Au4MnCu intermetallic [P2/m]
functional: DFT (r2SCAN)
remark: doubtful: the cell and its end members may not have kept one structure
mixing enthalpy with respect to I4/mmm Au2Cu and I4/mmm Au2Mn: 22.91 meV/atom

Au8Mn3Cu intermetallic [C2/m]
functional: SevenNet-0 (machine-learned potential)
remark: doubtful: the cell and its end members may not have kept one structure
mixing enthalpy with respect to I4/mmm Au2Cu and I4/mmm Au2Mn: 3.550 meV/atom